Calculated properties

crystal & space group & system & method & remark & result \\
\hline
anatase titanium dioxide & - & Sc-for-Ti substitution, charge 0, spin 1/2, about C2v symmetry, nucleus: Sc with 6 O at 2.03 to 2.24 Å, part of the defect, 2.24 Å from the atom with the most spin & hybrid DFT (HSE06) & a lower, rearranged state exists & N↑ − N↓ in the atom's Voronoi cell -0.004 electrons; Ns↑ − Ns↓ in the atom's PAW sphere -0.001 electrons; spin-up minus spin-down p occupation in the atom's PAW sphere -0.002 electrons; integrated d spin density inside the atomic PAW sphere -0.004 electrons \\
4H-SiC & P63mc & B on C's site next to Ge on Si's site, 4H polytype, charge 0, spin 1/2, on the hexagonal site of Si and the quasi-cubic site of C, about C1 symmetry, nucleus: Si with 3 C at 1.89 to 1.90 Å and 1 B at 1.91 Å, 1.91 Å from the atom with the most spin, mean of 2 alike & hybrid DFT (HSE06) & - & N↑ − N↓ in the atom's Voronoi cell 0.002 electrons; Ns↑ − Ns↓ in the atom's PAW sphere -0.002 electrons; spin-up minus spin-down p occupation in the atom's PAW sphere -0.005 electrons; integrated d spin density inside the atomic PAW sphere 0.006 electrons \\
zinc-blende InP & F-43m & O on P's site next to Si on In's site, charge +1, spin 1/2, about Cs symmetry, nucleus: P with 4 In at 2.54 to 2.57 Å, 2.54 Å from the atom with the most spin, mean of 2 alike & DD-PBE0 on HSE06 geometries & this charge is never the stable one & N↑ − N↓ in the atom's Voronoi cell 0.051 electrons \\
diamond cubic Si & Fd-3m & S on Si's site next to Sn on Si's site, charge +1, spin 1/2, about C3v symmetry, nucleus: Si with 3 Si at 2.34 to 2.35 Å and 1 S at 2.41 Å, with the most spin, mean of 3 alike & hybrid DFT (HSE06) & probably depends on the cell's size & N↑ − N↓ in the atom's Voronoi cell 0.119 electrons; Ns↑ − Ns↓ in the atom's PAW sphere 0.004 electrons; spin-up minus spin-down p occupation in the atom's PAW sphere 0.040 electrons; integrated d spin density inside the atomic PAW sphere 0.001 electrons \\
alpha-aluminum oxide & No. 167 & C-for-Al substitution complexed with a La-for-Al substitution, charge 0, spin 1/2, about C1 symmetry, nucleus: C with 3 O at 1.34 to 1.42 Å, part of the defect and with the most spin & r²SCAN on HSE06 geometries & - & N↑ − N↓ in the atom's Voronoi cell 0.693 electrons \\
rutile tin dioxide & No. 136 & Al-for-Sn substitution complexed with a Ga-for-Sn substitution, charge -1, spin 1/2, about Cs symmetry, nucleus: Sn with 6 O at 2.06 to 2.10 Å, 3.69 Å from the atom with the most spin & hybrid DFT (HSE06) & - & N↑ − N↓ in the atom's Voronoi cell 0.000 electrons \\
gallium phosphide & - & Cd-for-Ga substitution complexed with a Mg-for-Ga substitution, charge -1, spin 1/2, about Cs symmetry, nucleus: P with 2 Ga at 2.30 to 2.31 Å, 1 Mg at 2.49 Å and 1 Cd at 2.52 Å, with the most spin & DD-PBE0 on HSE06 geometries & - & N↑ − N↓ in the atom's Voronoi cell 0.281 electrons \\
beta-silicon nitride & No. 176 & Hf-for-Si substitution complexed with a Si-on-N antisite, charge -2, spin 1/2, on the N site with 3 Si at a mean 1.74 Å, about C1 symmetry, nucleus: Hf with 4 N at 2.07 to 2.93 Å, part of the defect, 2.78 Å from the atom with the most spin & DD-PBE0 on HSE06 geometries & - & N↑ − N↓ in the atom's Voronoi cell 0.166 electrons \\
monoclinic hafnia & No. 14 & Nb-for-Hf substitution complexed with an O monovacancy, charge -2, spin 1/2, on the O site with 4 Hf at a mean 2.20 Å, about C1 symmetry, nucleus: O with 2 Hf at 2.01 to 2.02 Å and 1 Nb at 2.08 Å, 2.08 Å from the atom with the most spin & r²SCAN on HSE06 geometries & - & N↑ − N↓ in the atom's Voronoi cell 0.048 electrons \\
magnesium oxide & - & B-for-Mg substitution complexed with a Ti-for-Mg substitution, charge +2, spin 1/2, about C1 symmetry, nucleus: Ti with 6 O at 1.97 to 2.15 Å, part of the defect and with the most spin & PBEsol on HSE06 geometries & - & N↑ − N↓ in the atom's Voronoi cell 0.854 electrons \\
quartz (silica) & No. 154 & Ga-for-Si substitution complexed with a Zr-for-Si substitution, charge 0, spin 1/2, about C1 symmetry, nucleus: Si with 4 O at 1.60 to 1.62 Å, 3.46 Å from the atom with the most spin & PBEsol on HSE06 geometries & HSE06, which gave the structure, may spread the hole too far & N↑ − N↓ in the atom's Voronoi cell 0.000 electrons \\
HZO & No. 7 & N-for-O substitution complexed with a W-for-Hf substitution, polar orthorhombic phase, Hf and Zr in alternate (001) planes, charge -1, spin 1, on the O site with 2 Hf and 2 Zr at a mean 2.19 Å, about C1 symmetry, nucleus: Zr with 6 O at 2.11 to 2.33 Å and 1 N at 2.18 Å, 3.35 Å from the atom with the most spin & r²SCAN on HSE06 geometries & - & N↑ − N↓ in the atom's Voronoi cell 0.017 electrons \\